Simulation summary

According to r2SCAN, the (010) surface plane of Sc₃RhC₄ in C2/m, #12 (terminated by Sc over 2 C) has a work function Φ of 2.00 eV.
At the r²SCAN with HSE06 band edges level, a H interstitial defect in CdZn₃Se₄ in P4̄3m, #215 (at the defect's most favorable μ limit) shows an E_f(q = +1, EF = E_VBM) of 0.72 eV and an E_f(q = -1, EF = E_VBM) of 3.96 eV.
At the r²SCAN with HSE06 band edges level, F on O's site in La2O2Te in I4/mmm (remark: further charges may be stable) shows a N_unpaired (q = +1) of 0.00 and a N_unpaired (q = 0) of 1.
According to r²SCAN+rVV10 with HSE06 band edges, the S self-interstitial in Sb₂Te₂S in R3̄m, #166 (at the defect's most favorable μ limit) has a formation energy with the Fermi level at midgap of 1.98 eV.
At the r²SCAN+rVV10 level, Sb₂TeS₂ in R3̄m, #166 shows an E_vac − E_CBM (monolayer) of 4.82 eV, a layer thickness between outermost atomic planes of 6.93 Å, a single-layer strain on separation from the parent crystal of -0.4 %, an interlayer spacing in the crystal of 9.61 Å and a nearest atom-pair distance across the interlayer gap of 3.57 Å.
At the HSE06 level, the (011̄8) surface plane of MgHgS₂ in R3m, #160 (terminated by MgS (out of MgHgS₂) over MgHgS₂, from the bulk band edges) shows an ionization energy of 6.54 eV.
At the r2SCAN level, Gd₃Y₁₃O₂₄ in C2, #5 shows an energy above hull (E_hull) of 1 meV/atom, an energy of cohesion of 7.19 eV atom⁻¹ and a ρ_calc of 5.54 g/cm³.
At the r2SCAN level, the (120) surface plane of Ta₂NbO₇F in Cmmm, #65 (terminated by O over TaO) shows a specific surface energy of 0.96 J m⁻².
At the r2SCAN level, B/Co site exchange in NbCo₂B in P2₁/c, #14 (charge: 0) shows a formation energy of a pair of neighbouring anti-site defects of 2.81 eV.
According to r²SCAN with HSE06 band edges, Cu on Ge's site in Cu2GeSe3 in Cc (remark: further charges may be stable) has a N_unpaired (q = -1) of 2 and a N_unpaired (q = -2) of 1.
According to r²SCAN+U, the (111) surface of Ba2MnTeO6 in Fm-3m (ending in half a plane of Mn over BaO3) has a shift of the outer Mn atoms toward the vacuum, relative to the slab midplane of -0.44 Å.
According to HSE06, the (112̄0) surface plane of CdGa₄Sb₄Se in R3m, #160 (terminated by CdGa₄Sb₄Se over CdGa₄Sb₄Se, from the bulk band edges) has an ionization energy of 4.84 eV.
According to r2SCAN, the (101) surface plane of Ca₂Cu₂Ga in Immm, #71 (terminated by 2 Cu over Ca) has a work function Φ of 3.83 eV.
At the r²SCAN with HSE06 band edges level, a Ga vacancy in SrGa₂O₄ in P2₁, #4 (at (0.29, 0.33, 0.81), Wyckoff 2a) shows a trap level Et − Ev (3+/2+) of 0.41 eV, a trap depth Ec − Et (3+/2+) of 4.40 eV, a trap level Et − Ev (2+/1+) of 1.38 eV, a trap depth Ec − Et (2+/1+) of 3.43 eV, a trap level Et − Ev (1+/0) of 1.76 eV and a trap depth Ec − Et (1+/0) of 3.05 eV.
According to HSE06, the (1̄11) surface plane of C₁₈H₂₀N₄NiO₆ in P1̄, #2 (terminated by 2 H over 2 H and HO, from the bulk band edges) has an ionization energy of 5.74 eV.
At the r2SCAN level, the (001) surface plane of SrRh₂P₂ in I4/mmm, #139 (terminated by Sr over P) shows a work function Φ of 3.06 eV.
At the r2SCAN level, the (101̄1) surface plane of Co₂Ir₃ in R3̄m, #166 (terminated by half a layer of Ir over Ir and Co) shows a shift of the outer Ir atoms toward the vacuum, relative to the slab midplane of -0.19 Å.
According to r2SCAN, the (100) surface of Mo3Ir in Pm-3n (ending in half a plane of Mo over Mo2Ir) has a shift of the outer Mo atoms toward the vacuum, relative to the slab midplane of -0.19 Å.
According to HSE06, the (101̄0) surface plane of BiGaTeO₆ in P312, #149 (terminated by BiO₂ over Te, from the bulk band edges) has an EA of 2.75 eV.
At the r2SCAN level, La₆Ti₃S₁₄ in P3, #143 shows a formation energy of -2.18 eV atom⁻¹.
At the r2SCAN level, the (001) surface plane of Mn₂Ni₃Pt₃ in Pmmm, #47 (terminated by NiPt over MnPt) shows a work function Φ of 5.05 eV.
According to r2SCAN, the (112̄0) surface plane of Cs₃Y₂(NH₂)₉ in R3̄c, #167 (terminated by 2 H over 2 H and 2 Cs) has a mean of the two principal surface stresses (tension positive) of 0.2 N/m.
According to HSE06, the (100) surface plane of LiScSiO₄ in Pnma, #62 (terminated by Sc over 2 O, from the bulk band edges) has an ionization energy of 5.55 eV.
At the HSE06 level, the (110) surface plane of AuPO₄ in C2/c, #15 (terminated by half a layer of Au over 2 O, from the bulk band edges) shows an EA of 5.45 eV.